Calculated properties

[DFT-r2SCAN] HfZr2C3 in I4/mmm, No. 139, at the lattice parameters of Zr2TaC3: DOS near EF (about ±0.2 eV) = 0.118 states/eV per atom
[rev-vdW-DF2] 1T-platinum diselenide, +0.75% [1-100]/[0001] shear strain: DOS near EF (about ±0.2 eV) = 0.203 states/eV per atom, strain energy per atom = 0.102 meV per atom, shear stress σs = 0.201 GPa
[DFT-PBEsol] Al3NiCoIr in P3m1, No. 156: DOS near EF (about ±0.2 eV) = 0.653 states/eV per atom, degree of spin polarisation around EF = -4.12 %, largest single-site spin moment (m_max) = 0.127 μB, direction-averaged Drude plasma frequency = 4.796 eV, in-plane Drude plasma frequency = 4.828 eV, Drude plasma energy ħω_p along the c axis = 4.731 eV
[DFT-r2SCAN] Sn2Au3Pd3 in Pmm2, No. 25, under 4 GPa pressure: DOS near EF (about ±0.2 eV) = 0.354 states/eV per atom
[DFT-PBEsol] PbZnPdRu in P4mm, No. 99, +1.6% equibiaxial strain in (001), other strain components zero: DOS near EF (about ±0.2 eV) = 0.453 states/eV per atom, avg. Fermi velocity vF = 4.531 10⁵ m/s, strain energy per atom = 8.265 meV per atom, avg. in-plane stress (+ = tension) = 4.936 GPa
[DFT-PBE] B2 AlIr in Pm-3m, No. 221, -1% [111] uniaxial strain (remark: doubtful): DOS near EF (about ±0.2 eV) = 0.243 states/eV per atom
[DFT-PBEsol] W3GeSi5 in Cm, No. 8, -3% equibiaxial strain in (010), other strain components zero (remark: doubtful): DOS near EF (about ±0.2 eV) = 0.083 states/eV per atom
[DFT-PBE] SnIn5 in C2/m, No. 12, (010)-plane biaxial strain: +1.5%: DOS near EF (about ±0.2 eV) = 0.501 states/eV per atom, strain energy per atom = 0.819 meV per atom, avg. in-plane stress (+ = tension) = 0.223 GPa